DFT results

Crystal, Space group, System, Method, Volume per atom [Å^3/atom]
orthorhombic ordered ZrNCl₀.₅Br₀.₅, "Pmm2, #25", "(001) biaxial strain, ε = +0.8%", PBE+D3(BJ), 20.6
cubic ordered Ba₀.₅Sr₀.₅Zr₀.₅Ti₀.₅O₃, "F4̄3m, #216", "(001) biaxial strain, ε = +1%", r²SCAN, 13.6